Simulation summary

## Ca$_{5}$Zn$_{2}$Sb (space group #140)
r2SCAN results
magnetic moment: 0.20 μB/atom

## Cr$_{5}$Te$_{6}$Se$_{2}$ (space group #12)
r2SCAN results
magnetic moment: 1.11 μB/atom

## Mn$_{2}$Pd$_{5}$Al (space group #55)
r2SCAN results
magnetic moment: 1.17 μB/atom

## InTiF6 (space group P-1)
r2SCAN+U results
magnetic moment: 0.12 μB/atom

## Ti3CoC (space group Cmcm)
r2SCAN results
magnetic moment: 0.00 μB/atom

## C$_{10}$H$_{11}$Br$_{3}$N$_{4}$NiO (space group #2)
r2SCAN+rVV10 results
magnetic moment: 0.07 μB/atom

## MgMn$_{4}$Pd$_{5}$ (space group #47)
r2SCAN results
magnetic moment: 0.00 μB/atom

## ULi4F8 (space group Pnma, #62)
r2SCAN+U results
magnetic moment: 0.15 μB/atom